Within a collision-limit estimate on ωB97M(2)//PBE0-D3(BJ) with Lindemann falloff, the gas-phase reaction CH3CHCH2 → CH2CHCH2 + H (remark: not checked against measurements) is found to have a log10 of the upper limit to the rate constant in s⁻¹ at 300 °C in 100 Pa of N2 of -17.2.
Within a collision-limit estimate on r2SCAN-D4//PBE0-D3(BJ) with Lindemann falloff, the gas-phase reaction CH2CHCHCCH2 → CH2CHCHCCH + H (remark: not checked against measurements) is found to have a log10 of the upper limit to the rate constant in s⁻¹ at 300 °C in 100 Pa of N2 of -13.5.